Calculated properties

tetragonal strontium yttrium chromium oxide (Sr2YCrO5) (P-421m) | r²SCAN+U | volume: 13.9 Å³ per atom